Calculated properties

| Formula | System | Method | Remark | Result |
|---|---|---|---|---|
| a shorted capacitor of wurtzite AlN (0001) between N-ended NbN(111) electrodes | 8 cation planes thick, rock-salt NbN strained to fit the film, abrupt single-domain model, at the interface that the polarization points away from | r2SCAN+rVV10 | not checked against measurements; an electrode reconstructed | surface density of contacts between the film's N and the electrode's Nb 12.0 per nm²; shortest contact distance between film N and electrode Nb atoms 2.37 Å; average N(film)–Nb(electrode) bond length 2.37 Å; surface density of contacts between the film's Al and the electrode's Nb 36.0 per nm²; shortest contact distance between film Al and electrode Nb atoms 3.39 Å; average Al(film)–Nb(electrode) bond length 3.39 Å |
| wurtzite-type Al0.75Y0.25N(0001) capacitor with N-terminated NbN(111) electrodes at zero bias | rock-salt NbN strained to fit a film 8 cation layers thick, ordered alloy with the less common cation in zigzag chains, sharp interfaces, single domain, polarized away from the interface in question | r2SCAN+rVV10 | not checked against measurements; the electrode is strained by up to 7.4%; an electrode reconstructed; the film reconstructed here | surface density of contacts between the film's N and the electrode's Nb 10.7 per nm²; shortest contact distance between film N and electrode Nb atoms 2.04 Å; average N(film)–Nb(electrode) bond length 2.15 Å; surface density of contacts between the film's Y and the electrode's N 2.7 per nm²; shortest contact distance between film Y and electrode N atoms 2.26 Å; average Y(film)–N(electrode) bond length 2.26 Å |